First-principles data

formula & system & functional & remark & result \\
\hline
amorphous indium gallium oxide with an atomic In:Ga ratio of 1:1 & In atom (bonded to 4 O and 1 H; to 5 O without the defect; 2.22 Å from the defect) at an O vacancy holding two H (charge +2; as one H on metal and a hydroxyl; the missing O was bonded to 2 In and 2 Ga; nearest metals Ga at 2.0 Å, In at 2.3 Å, Ga at 2.3 Å, In at 3.0 Å and In at 3.3 Å) & LAK on r2SCAN geometries & such values missed their lab check, which had only other elements; a learned potential made the glass; the sign means little, as η is near 1 & nuclear quadrupole interaction constant C_Q(¹¹⁵In) 249 MHz \\
α-cristobalite SiO2(101) with 4.9 single silanols per nm² & band of the twist of CH2 bonded to C and N (mixed with the wag of CH2 bonded to two C; the higher in wavenumber of 2 such; one mode per cell) at the reacting site after the step O-H* + SiMe3(NC4H8) → O-SiMe2(NC4H8)* + CH4, 1.6 nm² cell & r2SCAN+rVV10 & such values missed their lab check in r2SCAN+rVV10; the product may have lower forms & ν̃_harm 1325 cm⁻¹ \\